Computed values

| formula | symmetry | method | volume per atom [Å3/atom] |
|---|---|---|---|
| Sc2NiPt3Si4 | P-4m2 | r2SCAN | 15.6 |
| LaPtZn2Ge | Imm2 | r2SCAN | 19.3 |
| Pd2AgAs | P4/mmm | r2SCAN | 16.0 |
| Ba8RhPd5 | I-4 | r2SCAN | 33.1 |
| YScCTe | P6_3mc | r2SCAN | 20.4 |
| Sc2HfZn3 | P-3m1 | r2SCAN | 18.1 |
| Cs2NpB2O7 | C2/c | r2SCAN+U | 17.4 |
| Tl3TaSe2S2 | Fmm2 | r2SCAN+rVV10 | 29.3 |
| ScAuGa | Pnma | r2SCAN | 18.3 |
| CaRuGa5 | P4/mmm | r2SCAN | 18.2 |
| Ti6In2N | P-3m1 | r2SCAN | 16.3 |
| SrPr2Al2O7 | I4/mmm | r2SCAN | 11.9 |
| Ca5RhAu4 | P4/mmm | r2SCAN | 22.6 |
| Ba2LuAg5S6 | C2/m | r2SCAN | 23.0 |
| Y3CBi | Pm-3m | r2SCAN | 23.8 |
| PbAc2NiO6 | C2/m | r2SCAN+U | 14.1 |
| K2SrPuBr6 | P21/c | r2SCAN+U | 36.7 |
| La2InGaTe5 | Cmc21 | r2SCAN+rVV10 | 31.8 |
| RbMgFeF6 | Imma | r2SCAN+U | 15.1 |
| BaIrCuZn | R3m | r2SCAN | 22.7 |
| TlBaSrCa2Cu3O9 | Pm | r2SCAN | 13.2 |
| MgZrAg2 | P4/mmm | r2SCAN | 19.0 |
| Li2PbCeBr8 | P-1 | r2SCAN+rVV10 | 31.5 |
| Ag3SeF | P21/c | r2SCAN | 19.2 |
| BaMg2Pt2 | I4/mmm | r2SCAN | 22.7 |
| BaNiRhSn2 | I-4m2 | r2SCAN | 24.1 |
| K2NiCl6 | Fm-3m | r2SCAN+U+rVV10 | 23.5 |
| MnPd5Pt2 | Pbam | r2SCAN | 14.9 |
| Fe3CrSn2(PO4)6 | R3 | r2SCAN+U | 12.7 |
| Na2Li2SrBi2 | R-3m | r2SCAN+rVV10 | 27.7 |
| LaRh3As | I4mm | r2SCAN | 18.2 |
| Ca6Pd3Ag | P2_1/m | r2SCAN | 27.9 |